When the removal of one surface atom as SiCl(g) on H-terminated Si(110) (one H per top Si atom) with 9.6 H per nm² replaced by Cl (1.25 nm² cell) is calculated with rev-vdW-DF2//r²SCAN+rVV10 (remark: not checked against measurements; an upper bound), the ΔE_rem (minimum over sites found, any ligands supplied by the surface) is 4.28 eV.
We ran RPBE//r²SCAN+rVV10 on the removal of one surface atom as H2O(g) on HCl/TiO2(110) (rutile, 1.7 molecules nm⁻² adsorbed on the clean surface) (1.15 nm² cell) (remark: not checked against measurements; an upper bound; sensitive to the slab's thickness) and found that its ΔE_rem (minimum over sites found, any ligands supplied by the surface) is 2.08 eV.
When the removal of one surface atom as Cu(g) on Cu(110) surface carrying 16.7 adsorbed oxygen atoms per nm², with no termination before adsorption (0.72 nm² cell) is calculated with r²SCAN+rVV10 (remark: not checked against measurements; a rebuilt layer, which a real surface needn't reach; an upper bound; r2SCAN+rVV10's magnetism here may be an artefact), the ΔE_rem (minimum over sites found, any ligands supplied by the surface) is 4.40 eV.
When the removal of one surface atom as GeCl2(g) on initially clean Ge(100)-p(2×2) with buckled dimers after adsorption of 6.3 HCl molecules per nm² (1.28 nm² cell) is calculated with RPBE//r²SCAN+rVV10 (remark: not checked against measurements; a rebuilt layer, which a real surface needn't reach; an upper bound), the ΔE_rem (minimum over sites found, any ligands supplied by the surface) is -0.01 eV.
When the removal of one surface atom as H2O(g) on hydroxylated α-Al2O3(0001) at 15.3 bridging OH per 100 Å² after adsorbing 4.4 HF per 100 Å² (1.37 nm² cell) is calculated with r²SCAN+rVV10 (remark: not checked against measurements; a rebuilt layer, which a real surface needn't reach; an upper bound), the ΔE_rem (minimum over sites found, any ligands supplied by the surface) is 0.73 eV.
When the removal of one surface atom as Ti(g) on TiN(100) surface carrying 22.4 adsorbed oxygen atoms per nm², with no adsorbates beforehand (0.71 nm² cell) is calculated with r²SCAN+rVV10 (remark: not checked against measurements; a rebuilt layer, which a real surface needn't reach; an upper bound; the slab may be too thin), the ΔE_rem (minimum over sites found, any ligands supplied by the surface) is 10.06 eV.
We ran RPBE//r²SCAN+rVV10 on the removal of one surface atom as Ru(g) on RuAl(110) surface carrying 1.0 adsorbed fluorine atoms per nm², with no adsorbates beforehand (1.00 nm² cell) (remark: not checked against measurements; an upper bound; r2SCAN+rVV10's magnetism here may be an artefact) and found that its ΔE_rem (minimum over sites found, any ligands supplied by the surface) is 6.06 eV.
We ran RPBE//r²SCAN+rVV10 on the removal of one surface atom as GaBr3(g) on rearranged model of amorphous InGaZnO4 with OH termination in which bromine replaces 3.4 OH groups per square nanometer (1.16 nm² cell) (remark: not checked against measurements; a rebuilt layer, which a real surface needn't reach; an upper bound; one patch of a glass that a learned potential made) and found that its ΔE_rem (minimum over sites found, any ligands supplied by the surface) is 3.64 eV.
We ran RPBE//r²SCAN+rVV10 on the removal of one surface atom as GeH2(g) on Si0.5Ge0.5(100)-(2×1), with one H on each dimer atom, after adsorbing 1.6 HF per nm² (1.23 nm² cell) (remark: not checked against measurements; a rebuilt layer, which a real surface needn't reach; an upper bound; one random arrangement of the alloy) and found that its ΔE_rem (minimum over sites found, any ligands supplied by the surface) is 2.90 eV.
We ran RPBE//r²SCAN+rVV10 on the removal of one surface atom as AlCl(g) on Al(111) surface carrying 3.6 adsorbed chlorine atoms per nm², with no termination before adsorption (0.83 nm² cell) (remark: not checked against measurements; a rebuilt layer, which a real surface needn't reach; an upper bound) and found that its ΔE_rem (minimum over sites found, any ligands supplied by the surface) is 1.47 eV.
When the removal of one surface atom as NiCl2(g) on initially bare NiAl(110), after adsorbing 4.3 Cl per nm² (0.92 nm² cell) is calculated with RPBE//r²SCAN+rVV10 (remark: not checked against measurements; an upper bound), the ΔE_rem (minimum over sites found, any ligands supplied by the surface) is 2.87 eV.
We ran rev-vdW-DF2//r²SCAN+rVV10 on the removal of one surface atom as H2O(g) on reconstruction of the clean β-phase Ga2O3 (010) face, after HCl adsorption (7.3 molecules nm⁻²) (1.37 nm² cell) (remark: not checked against measurements; a rebuilt layer, which a real surface needn't reach; an upper bound) and found that its ΔE_rem (minimum over sites found, any ligands supplied by the surface) is 1.01 eV.
We ran r²SCAN+rVV10 on the removal of one surface atom as MoF6(g) on 1L-MoS2 after S → F exchange of 5.7 S per nm² (1.40 nm² cell) (remark: not checked against measurements; a rebuilt layer, which a real surface needn't reach; an upper bound) and found that its ΔE_rem (minimum over sites found, any ligands supplied by the surface) is 14.25 eV.
We ran RPBE//r²SCAN+rVV10 on the removal of one surface atom as IrCl3(g) on Ir(111), with a quarter layer of O in fcc hollows (2×2), after adsorbing 11.8 Cl per nm² (1.02 nm² cell) (remark: not checked against measurements; a rebuilt layer, which a real surface needn't reach; an upper bound; r2SCAN+rVV10's magnetism here may be an artefact) and found that its ΔE_rem (minimum over sites found, any ligands supplied by the surface) is 1.72 eV.
When the removal of one surface atom as CF3(g) on originally adsorbate-free diamond(100) with rows of non-buckled dimers in 2×1 order, with 23.7 F nm⁻² added by adsorption (1.01 nm² cell) is calculated with HSE06//r²SCAN+rVV10 (remark: not checked against measurements; a rebuilt layer, which a real surface needn't reach; an upper bound; r2SCAN+rVV10's magnetism here may be an artefact), the ΔE_rem (minimum over sites found, any ligands supplied by the surface) is 3.26 eV.
When the removal of one surface atom as ZrCl4(g) on hydroxylated monoclinic ZrO2(-111) with 4.5 μ-OH per nm², after adsorbing 6.0 HCl/nm² (1.33 nm² cell) is calculated with rev-vdW-DF2//r²SCAN+rVV10 (remark: not checked against measurements; a rebuilt layer, which a real surface needn't reach; an upper bound), the ΔE_rem (minimum over sites found, any ligands supplied by the surface) is 4.75 eV.